Calculated properties

When Ni2Ru (C2/m, No. 12) is calculated with r2SCAN, the log moment slope with log volume is 3.79 and the hydrostatic bulk modulus is 243 GPa.